{"formula": "hexagonal YMgIn", "sg": "No. 189", "case": "r2SCAN-relaxed structure", "xc": "r2SCAN + Boltzmann transport with a constant mean free path", "remark": "this method missed its lab check; the mean Hall coefficient's sign depends on the scattering that is assumed; the bands' parts of the mean Hall coefficient nearly cancel, so unequal scattering could change even its sign; so anisotropic that a polycrystal's value can lie far from the mean", "ordinary R_H at 295 K (H ∥ a, low-field limit, negative if electron-like) [×10⁻¹⁰ m³/C]": -42.9, "R_H (ordinary, B → 0, B ∥ c, T = 295 K, negative if electron-like) [×10⁻¹⁰ m³/C]": 39.0, "295 K ordinary Hall coeff. (low field, avg. over directions, − for electrons, + for holes) [×10⁻¹⁰ m³/C]": -15.6}
{"formula": "Hf2Co", "sg": "Fd-3m", "case": "r2SCAN structure", "xc": "HSE06 + Boltzmann transport with a constant mean free path", "remark": "the same calculation in r2SCAN missed its lab check", "weak-field ordinary Hall coefficient at 295 K [×10⁻¹⁰ m³/C]": -1.36}
{"formula": "tetragonal LaGa6", "sg": "No. 125", "case": "r2SCAN-relaxed structure", "xc": "LAK + Boltzmann transport with a constant relaxation time", "remark": "the same calculation in r2SCAN missed its lab check on Hall coefficients for a constant mean free path; so anisotropic that a polycrystal's value can lie far from the mean", "ordinary R_H at 295 K (H ∥ a, low-field limit, negative if electron-like) [×10⁻¹⁰ m³/C]": -11.2, "R_H (ordinary, B → 0, B ∥ c, T = 295 K, negative if electron-like) [×10⁻¹⁰ m³/C]": -3.58, "295 K ordinary Hall coeff. (low field, avg. over directions, − for electrons, + for holes) [×10⁻¹⁰ m³/C]": -8.65}
{"formula": "pyrite-type osmium(IV) oxide", "case": "r2SCAN-relaxed structure", "xc": "HSE06 + Boltzmann transport with a constant relaxation time", "remark": "the same calculation in r2SCAN missed its lab check on Hall coefficients for a constant mean free path", "weak-field ordinary Hall coefficient at 295 K [×10⁻¹⁰ m³/C]": 2.52}